1. missing O atom with N added, near the boundary of amorphous SiO2 on amorphous InGaZnO4, a-InGaZnO4 side of interface 2, d = 1.2 Å: hybrid DFT (HSE06) (remark: one site in one model) net spin moment (charge state 0) 1 μB, length of the N atom's shortest bond, to In (charge state 0) 2.137 Å, intrinsic atomic orbital (IAO) charge of the N atom (charge state 0) -0.65 e, largest Hirshfeld spin of one atom, on N (charge state 0) 0.85 μB
2. indium vacancy after addition of 3 H in the near-interface region of Al2O3 (amorphous) on In2O3(001) (bixbyite), 3.7 Å past interface 1 into the bixbyite In2O3: hybrid DFT (HSE06) (remark: one site in one model) net spin moment (charge state +1) 1 μB, largest Hirshfeld spin of one atom, on O (charge state +1) 0.88 μB
3. missing O atom with N added, near the boundary of amorphous Al2O3 on amorphous InGaZnO4, a-Al2O3 side of interface 2, d = 5.1 Å: hybrid DFT (HSE06) (remark: one site in one model) net spin moment (charge state +2) 1 μB, length of the N atom's shortest bond, to O (charge state +2) 1.361 Å, intrinsic atomic orbital (IAO) charge of the N atom (charge state +2) -0.34 e, largest Hirshfeld spin of one atom, on N (charge state +2) 0.61 μB
4. an O vacancy with added 2 H near the interface of amorphous HfO2 on amorphous InGaZn4O7, 0.9 Å into the amorphous InGaZn4O7 from interface 2: hybrid DFT (HSE06) (remark: one site in one model) net spin moment (charge state 0) 0.00 μB
5. near-interface oxygen vacancy in a-HfO2/a-InGaZnO4, layer: amorphous InGaZnO4, distance from interface 1: 6.4 Å, bonded atoms: 1 Ga + 2 In + 1 Zn: hybrid DFT (HSE06) (remark: one site in one model) net spin moment (charge state 0) 0.00 μB, shortest distance across the vacancy, Ga-Zn (charge state 0) 2.71 Å
6. interstitial hydrogen near the interfaces of a HfO2/SiO2 bilayer dielectric on Si(001), 1.6 Å inside amorphous SiO2 from interface 1 between SiO2 and the upper (001) surface of Si, coordinated by 1 Si (q = +1) or 1 Si (q = -1): hybrid DFT (HSE06) (remark: one site in one model) net spin moment (charge state +1) 0.00 μB, length of the H atom's shortest bond, to Si (charge state +1) 1.474 Å, intrinsic atomic orbital (IAO) charge of the H atom (charge state +1) -0.14 e
7. O dangling bond (backed by one Si) near the interface of SiO2 on Si0.75Ge0.25(110) strained to Si, a-SiO2 side of interface 1, d = 5.8 Å: hybrid DFT (HSE06) (remark: one site in one model) net spin moment (charge state -1) 0.00 μB, length of the O atom's shortest bond, to Si (charge state -1) 1.585 Å, intrinsic atomic orbital (IAO) charge of the O atom (charge state -1) -0.94 e
8. interstitial H near the interface of nitrided SiO2 on the polar faces of 4H-SiC, 4.9 Å into the 4H-SiC from interface 1, the Si face, (0001), of 4H-SiC against nitrided SiO2, bonded to 1 C + 1 Si at charge +1, bonded to 2 Si at charge -1: hybrid DFT (HSE06) (remark: one site in one model) net spin moment (charge state +1) 0.00 μB, length of the H atom's shortest bond, to C (charge state +1) 1.103 Å, intrinsic atomic orbital (IAO) charge of the H atom (charge state +1) 0.23 e